DFT results

compound  space group  functional  shear modulus [GPa]  Young's modulus [GPa]  Poisson ratio  density [g/cm³]  hydrostatic bulk modulus [GPa]  universal anisotropy index
tetragonal HoPS4  #142  r2SCAN  26.0  65.7  0.26  3.96  45.7  0.27